Computed values

Task: estimate the r²SCAN+D4+SOC result for the BaF6Si(110) surface (Fm-3m) (12.1-Å-thick slab).
Answer: E_vac − E_VBM 7.9 eV